{"formula": "Ni2CoSi6", "sg": "Immm, no. 71", "xc": "GFN1-xTB (tight binding)", "V/N [A^3/atom]": 14}